First-principles data

* Al-doped rutile TiO$_{2}$ with 2 Al replacing Ti and 1 O vacancy per 12 formula units, disorder modeled by one unstressed quasirandom cell, P1 space group, ideal rutile frame with b ≥ a: r²SCAN+rVV10 (remark: not checked against measurements; the cell is polar, so this may be a frozen ferroelectric's response; undoped rutile TiO2 comes out much too soft; includes local shifts around the defects) ionic dipole moment per unit volume from formal charges 3.6 μC cm⁻²
* Ca-substituted perovskite SrTiO$_{3}$ (4 Ca on Sr sites per 8 formula units), one quasi-random cell, (001) film at -3% biaxial strain, space group P42mc, pseudocubic axes a ≤ b: r²SCAN+rVV10 (remark: not checked against measurements; the perovskite cell's tilts and polarity may come from its cation order; for one orientation of the dopants; the cell is polar, so this may be a frozen ferroelectric's response; omits the quantum motion that keeps real SrTiO3 non-polar; includes local shifts around the defects) ionic dipole moment per unit volume from formal charges 45.7 μC cm⁻²
* perovskite BaTiO3 with 2 Ta for Ti and 1 Ba vacancy in 8 formula units, lowest arrangement found, stress-free, space group Cm, pseudocubic axes a ≤ b ≤ c: LDA (remark: not checked against measurements; the cell is polar, so this may be a frozen ferroelectric's response; includes local shifts around the defects) ionic dipole moment per unit volume from formal charges 13.7 μC cm⁻²
* Y-doped rutile TiO$_{2}$ with 1 Y replacing Ti and 1 interstitial H per 16 formula units, energetically most favorable arrangement found, stress-free (P1), referred to the ideal rutile cell with a ≤ b: LDA (remark: not checked against measurements; the rutile cell can't hold a distortion that may lower it; the cell is polar, so this may be a frozen ferroelectric's response; undoped rutile TiO2 comes out much too soft; includes local shifts around the defects) ionic dipole moment per unit volume from formal charges 6.2 μC cm⁻²
* SrTiO$_{3}$–BaTiO$_{3}$ perovskite superlattice with (110) orientation, 2 and 2 cation planes in turn, stress-free, space group Pc, pseudocubic axes a ≤ b: r²SCAN+rVV10 (remark: not checked against measurements; the cell is polar, so this may be a frozen ferroelectric's response; omits the quantum motion that keeps real SrTiO3 non-polar) ionic dipole moment per unit volume from formal charges 18.6 μC cm⁻²
* superlattice of alternating rutile TiO$_{2}$ and ZrO$_{2}$ layers in the (110) orientation, 1 and 1 cation planes in turn, stress-free, space group Pc, the ideal rutile cell's axes a ≤ b: r²SCAN+rVV10 (remark: not checked against measurements; the cell is polar, so this may be a frozen ferroelectric's response; undoped rutile TiO2 comes out much too soft) ionic dipole moment per unit volume from formal charges 18.5 μC cm⁻²
* rutile TiO$_{2}$ with 2 Ti replaced by Ta and 2 O by N in a supercell of 8 formula units, energetically most favorable arrangement found, stress-free (P1), referred to the ideal rutile cell with a ≤ b: r²SCAN+rVV10 (remark: not checked against measurements; the cell is polar, so this may be a frozen ferroelectric's response; undoped rutile TiO2 comes out much too soft; includes local shifts around the defects) ionic dipole moment per unit volume from formal charges 8.8 μC cm⁻²
* SrTiO$_{3}$ in its perovskite form, (111) film at +2% biaxial strain, space group Cc, pseudocubic axes a ≤ b ≤ c: PBEsol (remark: not checked against measurements; functionals give different space groups; the cell is polar, so this may be a frozen ferroelectric's response; omits the quantum motion that keeps real SrTiO3 non-polar) ionic dipole moment per unit volume from formal charges 22.6 μC cm⁻²
* (N, F) co-doped SrTiO$_{3}$ perovskite (1 N and 1 F on O sites per 8 f.u.), most stable configuration found, fully relaxed, P1 symmetry, pseudocubic a ≤ b ≤ c: r²SCAN+rVV10 (remark: not checked against measurements; functionals disagree on how polar it is; the cell is polar, so this may be a frozen ferroelectric's response; its symmetry isn't settled; omits the quantum motion that keeps real SrTiO3 non-polar; includes local shifts around the defects) ionic dipole moment per unit volume from formal charges 9.3 μC cm⁻²
* SrTiO$_{3}$ (perovskite, 8 f.u. cell, 1 La in place of Sr, 1 N in place of O), most stable configuration found, fully relaxed, P1 symmetry, pseudocubic a ≤ b ≤ c: r²SCAN+rVV10 (remark: not checked against measurements; functionals disagree on whether it's polar; the cell is polar, so this may be a frozen ferroelectric's response; omits the quantum motion that keeps real SrTiO3 non-polar; includes local shifts around the defects) ionic dipole moment per unit volume from formal charges 7.1 μC cm⁻²
* rutile TiO$_{2}$ with 1 Ti replaced by Sn in a supercell of 8 formula units, (001) film, +2% biaxial strain, space group P-1, ideal rutile axes with a ≤ b: LDA (remark: not checked against measurements; functionals disagree on whether it's polar; undoped rutile TiO2 comes out much too soft; includes local shifts around the defects) ionic dipole moment per unit volume from formal charges 0.0 μC cm⁻²
* rutile TiO2 with 2 Ga for Ti and 1 O vacancy in 8 formula units, lowest arrangement found, (110) film at +2% biaxial strain, space group P1, the ideal rutile cell's axes a ≤ b: r²SCAN+rVV10 (remark: not checked against measurements; for one orientation of the dopants; the cell is polar, so this may be a frozen ferroelectric's response; undoped rutile TiO2 comes out much too soft; includes local shifts around the defects) ionic dipole moment per unit volume from formal charges 14.1 μC cm⁻²